DFT results

PBEsol gives FeCo4Pt (P6/mmm) an average DOS within approximately ±0.2 eV of the Fermi level of 0.812 states/eV per atom, a spin polarisation in the vicinity of the Fermi level of -66.29 %, a G_VRH of 90.04 GPa, an isotropic Young's modulus in the Voigt–Reuss–Hill (VRH) scheme of 239.3 GPa, an elastic constant C11 of 412.4 GPa and an elastic constant C12 of 169.1 GPa.

PBEsol gives a ScNbGe(001) slab (P4/nmm) (22.1 Å thick) an average DOS within approximately ±0.2 eV of the Fermi level of 0.914 states/eV per atom.

HSEsol predicts that a RhNi3(111) slab (Pm-3m) (4.1 Å thick) has an average DOS within approximately ±0.2 eV of the Fermi level of 0.381 states/eV per atom, a spin polarisation in the vicinity of the Fermi level of -23.02 % and a highest spin magnetic moment among all atomic sites of 1.122 μB.

vdW-DF-C09 predicts that the (001) surface of CaMn4Ge6 (I-42m) (13.1 Å film) has an average DOS within approximately ±0.2 eV of the Fermi level of 0.513 states/eV per atom, a spin polarisation in the vicinity of the Fermi level of -49.14 % and a highest spin magnetic moment among all atomic sites of 2.206 μB.

rMS-RPBEl predicts that an AlB2-type magnesium diboride(10-11) slab (P6/mmm) (6.3 Å thick) has an average DOS within approximately ±0.2 eV of the Fermi level of 0.351 states/eV per atom.

r2SCAN-L gives PdNi2Al3 (P4/mmm) an average DOS within approximately ±0.2 eV of the Fermi level of 0.395 states/eV per atom.

HSE06 predicts that Pt5NiCu4 (P4/mmm) has an average DOS within approximately ±0.2 eV of the Fermi level of 0.411 states/eV per atom, a spin polarisation in the vicinity of the Fermi level of -10.17 % and a highest spin magnetic moment among all atomic sites of 1.318 μB.

HSE06 gives a Sc8C2N3(110) slab (C2/m) (11.0 Å thick) an average DOS within approximately ±0.2 eV of the Fermi level of 0.552 states/eV per atom.

PBEsol gives a SrMg2PtGa(100) slab (I4mm) (6.6 Å thick) (remark: doubtful) an average DOS within approximately ±0.2 eV of the Fermi level of 0.550 states/eV per atom.

r2SCAN predicts that a Ti2W(110) slab (I4/mmm) (11.3 Å thick) has an average DOS within approximately ±0.2 eV of the Fermi level of 1.570 states/eV per atom.

r2SCAN+rVV10 predicts that a ScSbSe(110) slab (P4/nmm) (8.0 Å thick) has an average DOS within approximately ±0.2 eV of the Fermi level of 0.505 states/eV per atom.

mBEEF predicts that a Fe2Pt3(100) slab (Fdd2) (9.2 Å thick) has an average DOS within approximately ±0.2 eV of the Fermi level of 0.684 states/eV per atom, a spin polarisation in the vicinity of the Fermi level of -47.31 % and a highest spin magnetic moment among all atomic sites of 3.385 μB.